| crystal | space group | case | method | remark | result |
|---|---|---|---|---|---|
| the reaction Al(C2H5)I2* → Al(C2H5)I* + I* on Al-terminated Al3Ti(110) | - | - | harmonic transition-state theory on rev-vdW-DF2 | this method missed its lab check on barriers | lg(k_fwd/s⁻¹) at 200 °C 11.8; lg(k_fwd/s⁻¹) at 300 °C 11.9; lg(k_fwd/s⁻¹) at 400 °C 12.0; common logarithm of the rate constant of the back reaction in s⁻¹ per site, at 300 °C and unit coverages 11.9; log10 of the reactive sticking probability at 300 °C 0.0 |
| the gas-phase dissociation AsH2(NEtMe) → AsH2 + NEtMe | - | - | CCSD(T)//ωB97X-D3(BJ) | not checked against measurements | energy required to break the bond at T = 0 K 2.26 eV |
| non-crystalline InGaZnO4 | - | Ga atom (bonded to 4 O; 2.99 Å from the defect) at an O vacancy holding one H (charge +1; as H on metal; the missing O was bonded to 3 In and 1 Zn; nearest metals Zn at 2.1 Å, In at 2.1 Å, In at 2.6 Å, In at 2.8 Å and Ga at 3.0 Å) | r2SCAN | such values missed their lab check; a learned potential made the glass; the structure isn't a minimum in HSE06 | ⁷¹Ga NMR quadrupolar coupling parameter C_Q -15.9 MHz; asymmetry parameter of the nuclear quadrupole interaction 0.25 |
| Pca21-phase Hf0.5Zr0.5O2 with germanium on 6.25% of its cation sites and charge-uncompensated vacancies on 3.12% of its O sites | - | fully relaxed, single Hf15Zr15Ge2O62 SQS | PBEsol | not checked against measurements | one third of the trace of the static dielectric tensor at fixed strain 25.4; average high-frequency dielectric constant ε∞ 5.40; static k value along the long a-axis at fixed strain 24.3; static dielectric tensor component ε22 at constant strain 25.4; static relative permittivity εr along the polar c-axis at constant strain 26.6 |
| WHF5 + H → WF5 + H2 reaction with all species adsorbed on W(110) | - | - | harmonic transition-state theory on rev-vdW-DF2 | this method missed its lab check on barriers; only an estimate, as no saddle converged | log10(kf/s⁻¹) at 200 °C, per site at unit coverages 7.6; log10(kf/s⁻¹) at 300 °C, per site at unit coverages 8.7; log10(kf/s⁻¹) at 400 °C, per site at unit coverages 9.5; common logarithm of the rate constant of the back reaction in s⁻¹ per site, at 300 °C and unit coverages 6.3 |
| reaction H2* → 2 H* on Mo(110) precovered with 1.1 PhEt per nm² | - | 1.75 nm² cell, PhEt: ethylbenzene | r²SCAN+rVV10//rev-vdW-DF2 | the same calculation in rev-vdW-DF2 missed its lab check on clean surfaces' barriers; the clean surface's cell may differ in width | change in transition-state energy from the clean surface, with both energies relative to the gas 0.01 eV |
| single adatom of Mo on Ru(0001) with one quarter of its top-layer sites taken by Ni | - | - | r²SCAN+rVV10 | not checked against measurements; the added element's arrangement is assumed | hopping barrier along the easiest diffusion direction 0.790 eV |
| amorphous Al2O3 between Ru(0001) electrodes | - | O atom (bonded to 3 Al at 1.76 to 1.89 Å; 3.7 Å into the amorphous Al2O3 from the electrode's outer plane) in a stack | PBEsol ΔSCF on r²SCAN geometries | atoms' shifts narrowly missed their lab check; one small model of the interface; the stack has a lower, rebuilt form; the oxide's binding energies are probably too high | O 1s XPS peak position in binding energy (EF = 0, calibrated to one measured peak) 531.75 eV |
| solid Ti(C13H28N3)(C5H5)2 (C13H28N3 has SMILES CC(C)N=C([N-]C(C)C)N(C(C)C)C(C)C) | - | P21/c phase, molecular solid, 4 formula units in each primitive cell | r²SCAN+rVV10//rev-vdW-DF2 | the same calculation in rev-vdW-DF2 missed its lab check on differences between like compounds | sublimation energy excluding zero-point and thermal contributions 148.6 kJ mol⁻¹; Δ_subH at 298 K (approximated by static Δ_subE − 2RT) 143.7 kJ mol⁻¹ |
| a-HfO2/a-In3GaZn2O8 interface with a nearby oxygen vacancy | - | layer: amorphous In3GaZn2O8, distance from interface 1: 2.9 Å, bonded atoms: 2 Ga + 2 In | HISS | one site in one model; one charge is only metastable; the glass itself may hold the carrier; includes a wider rearrangement of the stack; not converged with the cell's size; a charge may be bound only by the small cell; a lower structure may be missing; the same calculation in HSE06 missed its lab check | (+2/+1) charge transition level above the VBM of amorphous In3GaZn2O8 3.35 eV |
| SiCl4 adsorbed on the clean Cu(100) surface | - | coverage 0.99 per nm², reacted: split into SiCl3 (on Cu) and Cl (on Cu), 1 Si-Cl bond opened | r²SCAN+rVV10 | this method missed its lab check; other products may be lower | reactive adsorption energy relative to the gas-phase molecule (negative = exothermic) -1.98 eV |
| penetration of atomic nitrogen into the aluminum-terminated (100) surface of RuAl | - | 1.4 N nm⁻², initial state: lowest-energy site ≤ 2.15 Å deep, final state: lowest-energy site 2.15–4.3 Å deep | BEEF-vdW + harmonic transition-state theory on rescaled rev-vdW-DF2 geometries and vibrations | not checked against measurements | decadic logarithm of the 200 °C rate coefficient in s⁻¹ -5.1; decadic logarithm of the 300 °C rate coefficient in s⁻¹ -1.9; decadic logarithm of the 400 °C rate coefficient in s⁻¹ 0.4 |
| a-SiO2 with an OH site density of 4.1 sites/nm² | - | reaction O-[C4H12NSi]* + HfCpCl3 → O-Hf(C5H5)Cl2* + [C4H12NSi]Cl (HfCpCl3 = trichloro(cyclopentadienyl)hafnium) at a full inhibitor layer of bis(dimethylamino)dimethylsilane (bound by SiMe2(NMe2)2 + H* → SiC4H12N* + C2H7N; 2.1 per nm²), less one molecule per cell,, lateral cell area 1.45 nm², under 10 Pa of gas | transition-state theory on optB88-vdW//r²SCAN+rVV10 | not checked against measurements; one patch of a glass that a learned potential made; the reference layer relaxed to a lower form; the slab has a lower form; with estimated vibrations | log10 of the net turnover frequency in s⁻¹ at 150 °C, neglecting competing reactions -11.7; log10 of the net turnover frequency in s⁻¹ at 250 °C, neglecting competing reactions -9.7; log10 of the net turnover frequency in s⁻¹ at 350 °C, neglecting competing reactions -8.4 |
| amorphous 5:1:6 indium-gallium-zinc oxide | - | In atom (with a share of the trapped electrons; neighbours O at 2.08, 2.16, 2.27 and 2.30 Å; nearest metal Ga at 2.85 Å; 1.77 Å from the defect) at an O vacancy (charge 0; the missing O was bonded to 1 In, 1 Ga and 2 Zn; nearest metals Ga at 1.7 Å, In at 1.8 Å, Zn at 1.9 Å, Zn at 2.8 Å and Zn at 2.9 Å) | r2SCAN | such values missed their lab check, which had only other elements; a learned potential made the glass | nuclear quadrupole interaction constant C_Q(¹¹⁵In) -166 MHz; asymmetry parameter of the nuclear quadrupole interaction 0.73 |
| gas-phase reaction GaCl2(OtBu) → GaCl2(OH) + Me2C=CH2 | - | - | r²SCAN-D4//PBE0-D3(BJ) | not checked against measurements | ΔH‡ (298 K), one step 199.6 kJ mol⁻¹ |
| amorphous In-Zn oxide (In:Zn = 2:1) | - | O atom (bonded to 1 In and 3 Zn; 2.73 Å from the defect) at an O vacancy holding two H (charge 0; as two H on metals; the missing O was bonded to 2 In and 2 Zn; nearest metals In at 2.1 Å, Zn at 2.2 Å, Zn at 2.3 Å, In at 2.3 Å and Zn at 3.3 Å) | LAK on r²SCAN geometries | such values missed their lab check; a learned potential made the glass | oxygen-17 quadrupolar coupling C_Q -0.80 MHz |
| P substituting for Cu at the coincidence interface of Al-terminated θ-CuAl2(001) with TiN(001) | - | solute coverage 1 atom per 0.72 nm², 1:4 coincidence cell, 0° rotation, TiN strained 0.3% and 0.3% | PBEsol | the same calculation in r2SCAN missed its lab check; an idealized interface, with no sites tried inside the TiN | Rice-Wang change in work of separation per solute atom, solute on the TiN fracture surface (negative if embrittling) 0.26 eV |
| polar orthorhombic (Pca21) Hf0.5Zr0.5O2 with Y on 6.25% of the cation sites, Ce on 3.12% of the cation sites and compensating vacancies on 1.56% of the O sites | - | stress-free, one quasi-random Zr15Hf14Y2CeO63 cell | PBEsol | not checked against measurements | average high-frequency dielectric constant ε∞ 5.34 |
| a-HfO2 with an OH site density of 6.7 sites/nm² | - | reaction O-H* + Ru(EtCp)(dmpd) → O-Ru(dmpd)* + EtCpH (Ru(EtCp)(dmpd) = (2,4-dimethylpentadienyl)(ethylcyclopentadienyl)ruthenium), 1.19 nm² supercell | r²SCAN+rVV10 | this method missed its lab check on barriers; crowded by its periodic images; one patch of a glass that a learned potential made | activation barrier relative to the adsorbed state 2.03 eV; TS energy relative to separated reactants 0.61 eV |
| 1L HfS2 on 1L GaS in parallel orientation with AbbA BcA registry | - | stacking listed bottom to top, anions in uppercase, layers strained to a common in-plane lattice constant | LDA | not checked against measurements | vdW gap d_vdW (atomic plane to atomic plane) 2.909 Å; electrostatic potential of the top vacuum region relative to the bottom one -62.0 mV; interlayer shear mode of rigid layers 17.1 cm⁻¹; LB mode frequency (rigid-layer approximation) 33.5 cm⁻¹ |
| non-crystalline In2O3 | - | O atom (bonded to 4 In; 2.63 Å from the defect) at an O vacancy holding two H (charge +2; as one H on metal and a hydroxyl; the missing O was bonded to 4 In; nearest metals In at 2.0 Å, In at 2.3 Å, In at 2.4 Å, In at 3.0 Å and In at 3.7 Å) | HSE06 on r²SCAN geometries | such values missed their lab check; a learned potential made the glass | oxygen-17 quadrupolar coupling C_Q 2.92 MHz |
| penetration of atomic oxygen into the silicon-terminated (111) surface of NiSi2 | - | 2.0 O nm⁻², initial state: lowest-energy site ≤ 2.58 Å deep, final state: lowest-energy site 2.58–5.16 Å deep | BEEF-vdW + harmonic transition-state theory on rescaled rev-vdW-DF2 geometries and vibrations | not checked against measurements | decadic logarithm of the 200 °C rate coefficient in s⁻¹ 0.4; decadic logarithm of the 300 °C rate coefficient in s⁻¹ 2.6; decadic logarithm of the 400 °C rate coefficient in s⁻¹ 4.1 |
| diamond-cubic Ge | No. 227 | H at a substitutional site, q = -3, H relaxed off-site to a vacancy–interstitial-like geometry, no electron–phonon scattering, defect density 1e20 cm⁻³ | HSE06 (partly with r²SCAN force constants) + T-matrix and Boltzmann transport | the same calculation in r2SCAN missed its lab check on dopants that give free carriers; rough, as its electronic state depends on the k-points; rough, as an atom is too loosely held to be harmonic | lattice thermal conductivity κL at 200 K 33.4 W/(m·K); lattice thermal conductivity κL at 400 K 21.5 W/(m·K); lattice thermal conductivity κL at 600 K 16.4 W/(m·K) |
| 4H-polytype SiC, (000-1) surface with bilayer steps, remaining dangling bonds terminated by H | - | reaction N2(g) → N2* (addition to dangling bonds; one N atom bonds to each site) at two neighbouring atoms of a step's edge (bare Si and bare Si), 2.62 nm² surface cell | ωB97M-V//r²SCAN+rVV10 | not checked against measurements; a structure isn't fully relaxed; its electronic state is in doubt | E_ads of the unreacted molecule (negative = bound) -0.12 eV; reaction energy relative to the separated reactants -0.67 eV |
| amorphous Ga-Zn-O with Ga:Zn = 1:1 | - | O atom (neighbours Ga at 1.94 Å (which has 5 O), Ga at 1.97 Å (4 O), Ga at 2.13 Å (5 O), Zn at 2.28 Å (4 O); 1.9 Å from the defect) at an O vacancy (charge +1; the missing O was bonded to 1 Ga and 3 Zn; nearest metals Zn at 1.9 Å, Zn at 2.0 Å, Zn at 2.1 Å, Ga at 2.1 Å and Ga at 3.2 Å) | LAK on r²SCAN geometries | not checked against measurements; a learned potential made the glass; this form is never the stable one in HSE06 | oxygen-17 isotropic hyperfine coupling (HFC) -83.0 MHz; smallest-magnitude principal value of the ¹⁷O hyperfine tensor -73.0 MHz; ¹⁷O hyperfine tensor eigenvalue of second-largest magnitude -73.0 MHz; ¹⁷O hyperfine coupling Azz (largest-magnitude principal value) -102 MHz |
| amorphous 2:1:2 indium-gallium-zinc oxide | - | Ga atom (with a share of the trapped electrons; neighbours O at 1.86, 1.90, 1.91 and 1.99 Å; nearest metal In at 2.65 Å; 2.7 Å from the defect) at interstitial H (charge -1; as a hydroxyl; nearest metals Zn at 2.3 Å, In at 2.5 Å, Zn at 2.5 Å, In at 2.6 Å and Ga at 2.7 Å) | r2SCAN | a learned potential made the glass; it may ionize in a larger cell; metals trap two of the electrons, and in HSE06 such forms are almost never as stable as charge +1; includes a lasting rearrangement of the glass | excess s-electron population in the atomic sphere over that of the same atom in the absence of the defect 0.06 |
| gaseous WCl2Br3⁻ | - | triplet, anion of: tribromodichlorotungsten | ωB97X-D3(BJ) | - | lowest Hirshfeld spin population on a single Br atom 0.06; highest Br Hirshfeld spin population 0.12 |
| non-polar orthorhombic (Pbcn) HfO2 with Al on 6.25% of the cation sites and compensating vacancies on 1.56% of the O sites | - | clamped to the polar phase's (001) plane at 0% biaxial strain, in its own lowest orientation, one quasi-random Hf30Al2O63 cell | r²SCAN+rVV10 | - | CN_eff(Al) 5.4; mean interatomic distance from Al to its bonded neighbors 1.921 Å; CN_eff(Hf) 5.8; mean interatomic distance from Hf to its bonded neighbors 2.089 Å; CN_eff(O) 2.9; mean interatomic distance from O to its bonded neighbors 2.077 Å |
| TaPtTe5 | Cmcm | r2SCAN structure, axes a < b < c | PBEsol | without dispersion, so weakly bound layers or chains may lie too far apart | ballistic conductance per unit area across the (001) plane 0.210 ×10¹⁵ S/m²; ballistic conductance per unit area across the (100) plane 0.250 ×10¹⁵ S/m²; ballistic conductance per unit area across the (010) plane 0.0427 ×10¹⁵ S/m²; ballistic conductance per unit area across the (110) plane 0.242 ×10¹⁵ S/m²; ballistic conductance per unit area across the (101) plane 0.250 ×10¹⁵ S/m²; ballistic conductance per unit area across the (011) plane 0.144 ×10¹⁵ S/m² |
| hexagonal Ti | No. 194 | interstitial Co (Co(i)) diffusion | PBEsol on r²SCAN geometries | not checked against measurements; a lower path may be missing; activation energies built on it missed their lab check | migration barrier Em (∥ [001]) 0.08 eV; upper bound on the 3D migration barrier 0.11 eV |
| one Cr atom on free-standing monolayer 1H-WSe2 with a vacancy of one W and all its six Se neighbours | - | where it lands, in a periodic sheet of 74 atoms | HSE06+rVV10 on r²SCAN+rVV10 geometries | - | E_HOMO vs. vacuum level on the side with the atom -5.59 eV; lowest unoccupied molecular orbital (LUMO) energy with respect to the vacuum on the atom's side of the sheet -4.87 eV |
| tetragonal Pd5GaAs | No. 123 | r²SCAN geometry | r²SCAN + Boltzmann transport with a constant mean free path | this method missed its lab check; the bands' parts of the mean Hall coefficient nearly cancel, so unequal scattering could change even its sign | ordinary low-field Hall coefficient RH for B ∥ a at 295 K (negative for electrons) 2.25 ×10⁻¹⁰ m³/C; low-field ordinary Hall coeff. (295 K, B ∥ c, n-type negative) 0.821 ×10⁻¹⁰ m³/C; directionally averaged low-field Hall coefficient R0 at T = 295 K 1.77 ×10⁻¹⁰ m³/C |